DFT results

DFT-r2SCAN run on Ru₃CoCa₂Si₄ [P-4m2, #115] finished: volume per atom = 16 Å^3/atom
r2SCAN+rVV10 run on Mn₅CuTe₈ [F-43m, #216] finished: occupation n_5p per Te atom = 4.7, EF-referenced center of mass of the occupied Te 5p partial DOS = -3.00 eV